formula	space group	system	theory	result
AlB4N5	R3m	+0.5% biaxial strain in the (0001) plane	GGA-PBEsol	theoretical bandgap energy 2.67 eV
KSrHgBi	F$\bar{4}$3m	-	HLE16	average ε$_{∞}$ 13.47; directionally averaged long-wavelength refractive index 3.670; birefringence (n$_{e}$ − n$_{o}$) 0.000